Calculations on Ba2H2AtCl in P4mm with HSE06 hybrid DFT yield a calculated energy gap of 4.2 eV. With HISS+SOC, we obtain for Zr2CO in Pmma a calculated energy gap of 0.0 eV. Calculations on Si2Se3S in C2 with HSE06 hybrid DFT yield a calculated energy gap of 3.5 eV. With HSE06 hybrid DFT, we obtain for AgZnAsO4 in I-4 (+1.5% biaxial strain in the (001) plane, other dimensions held) a calculated energy gap of 2.9 eV. Calculations on GaAl2Sb3 in P3m1 (under 4 GPa) with evGW0@r2SCAN yield a calculated energy gap of 1.5 eV. Calculations on V3CN2 in Ima2 with r2SCAN meta-GGA yield a calculated energy gap of 0.0 eV. When unstrained ZnS (β, F-43m) is measured, the band gap is 3.6 eV (0 K). Calculations on ZnS (zinc(II) sulfide) in P3m1 ((0001) biaxial strain, ε = +2.4%) with GW (G₀W₀@PBE) yield a calculated energy gap of 3.1 eV. With HSE06 hybrid DFT, we obtain for ordered Mg0.5Zn0.5PbAs2 in I-4 (using the MgZnSn2As4 cell parameters) a calculated energy gap of 0.3 eV. Calculations on Pb2Sb2O4IBr in Pm with DD-PBE0+SOC yield a calculated energy gap of 3.3 eV. Calculations on HfZrS4 in P-3m1 (+2.25% biaxial strain in the (0001) plane) with HSE06+D3(BJ) yield a calculated energy gap of 1.8 eV. Calculations on CoSi (cobalt monosilicide) in Pnma (+1% axial strain along [010] at fixed cross-section) with HSE06 hybrid DFT yield a calculated energy gap of 0.0 eV. With PBEsol+DMFT, we obtain for PdPt2Sb2 in R-3m (ε_[1-100] = +1%, uniaxial) a calculated energy gap of 0.0 eV. Calculations on MgYLu2O in P4/mmm (using the MgYSc2O cell parameters) with vdW-DF-cx yield a calculated energy gap of 0.0 eV. With HSE06 hybrid DFT, we obtain for LuScNb2O8 in I-4m2 (using the LuScV2O8 cell parameters) a calculated energy gap of 5.5 eV. Calculations on MgZnSe2 in P-4m2 (at 3 GPa) with HSE06 hybrid DFT yield a calculated energy gap of 3.1 eV. With rVV10, we obtain for Pt4S2SeOTe4 in Cm a calculated energy gap of 0.0 eV. With HSE12, we obtain for TaNb2C3 in P-62c a calculated energy gap of 0.0 eV. Calculations on HfCu in P4/nmm with HISS yield a calculated energy gap of 0.0 eV. With BEEF-vdW, we obtain for K2BaS2 in I4/mmm a calculated energy gap of 2.1 eV. Calculations on MgYNiCu in F-43m (using the MgScNiCu cell parameters) with HLE17 yield a calculated energy gap of 0.0 eV. Calculations on Ce3Tl3Se2STe3 in Cm with HSE06 hybrid DFT yield a calculated energy gap of 1.9 eV. With HSE06+D3, we obtain for LaFBr2 in P63/mmc (+0.75% uniaxial strain along [11-20]) (remark: doubtful: the cell may not be fully relaxed) a calculated energy gap of 5.1 eV. With HSE06 hybrid DFT, we obtain for NbRhSi in F-43m a calculated energy gap of 1.1 eV. With HSE06 hybrid DFT, we obtain for HfZr2Cu in P4/mmm (+1.6% biaxial strain in the (001) plane) a calculated energy gap of 0.0 eV. Calculations on In2AlAs3 in Imm2 (using the In2AlP3 cell parameters) with B3LYP yield a calculated energy gap of 2.0 eV. With HSE12s+SOC, we obtain for Y4AgCd in P4/mmm (using the Y4AgIn cell parameters) a calculated energy gap of 0.0 eV. Calculations on Ruddlesden-Popper barium orthostannate with HSE06 hybrid DFT yield a calculated energy gap of 4.3 eV. With DSH+SOC, we obtain for LuScIn2N4 in I4/mmm (under 8 GPa) a calculated energy gap of 1.4 eV. In experiments on unstrained ZnO (wurtzite, P63mc), the band gap is 3.37 eV. Calculations on rocksalt zinc(II) oxide in Fm-3m (ε_[001] = +0.5%, uniaxial) with HSE06 hybrid DFT yield a calculated energy gap of 2.7 eV. Experimentally, TiAl3 (phase not stated) has a band gap of 0 eV (metallic, no gap). Calculations on TiAl3 (titanium trialuminide) in Pmmm with HSE06 hybrid DFT yield a calculated energy gap of 0.0 eV. With v2-sregTM, we obtain for ordered Hg0.5Mg0.5Se0.75Te0.25 in P-4m2 ((100) biaxial strain, ε = +0.8%) a calculated energy gap of 0.5 eV. Calculations on BaSrCuAs2 in Cmc21 (+4.5% shear strain between [001] and [010]) with HSE06 hybrid DFT yield a calculated energy gap of 0.0 eV.